Computed values

Compound & Symmetry & Case & Theory & Remark & Result & measured \\
\hline
ordered Sn₀.₂₅Si₀.₇₅O₂ & No. 12 & N substituting for O (next to 3 Si), 12.5% N-doped & GGA-PBE & - & net μ_spin per cell 1 μB; maximum spin magnetic moment on a single atom 0.582 μB & - \\
BAs & No. 194 & two-dimensional (2D) nanosheet, 2 layers thick & r²SCAN & - & VBM depth below vacuum 5.19 eV & - \\
WMoSe4 & C2/m & sheet, 3 layers & r²SCAN+rVV10 & - & VBM depth below vacuum 5.14 eV & - \\
NiAs₂O₆(112̄0) & No. 162 & thickness t = 7.3 Å & GGA-PBE & - & VBM depth below vacuum 6.91 eV & - \\
CoNiIrSi₆ & No. 44 & - & DFT-LDA & doubtful: it includes the strain energy of another functional's geometry & ΔHf -0.56 eV atom⁻¹ & - \\
MgLiSn & F-43m & (110) surface, 9.0 Å film & r²SCAN+D3(BJ) & doubtful: it includes the strain energy of another functional's geometry & specific surface energy 0.56 J m⁻² & - \\
YScGa₂O₆ & No. 146 & - & r²SCAN & - & ΔHf -2.88 eV atom⁻¹ & - \\
VCo4Ni3Si4 & Pm & neutral Si-on-Ni antisite (site 3 of 3), 24-atom cell & GGA-PBEsol & - & mean outward relaxation of the nearest neighbours around the defect 0.004 Å; maximum host-atom displacement 0.269 Å & - \\
NbWSi₄ & - & thin (100)-oriented layer, ~8 Å slab cut parallel to the {001} planes of the tetragonal parent structure & GGA-PBEsol & - & cell parameter a 3.230 Å; cell parameter along the b axis 6.469 Å; mean NN distance 2.549 Å; thickness excluding van der Waals radii 6.388 Å & - \\
θ-Al2O3 & C2/m & (100) surface, 5.7 Å film & rigid-ion Morse (force field) & - & specific surface energy 1.70 J m⁻² & Al2O3 (phase not stated): mean surface energy = 0.905 J/m² (face) \\
ZrNb₂CN₂(0 1 0) & No. 71 & thickness t = 6.7 Å & GGA-PBEsol & - & specific surface energy 1.53 J m⁻² & - \\
GaAlO3 & R-3 & (0001) surface, 13.3 Å film & GGA-PBE & doubtful: it includes the strain energy of another functional's geometry & specific surface energy 1.09 J m⁻² & - \\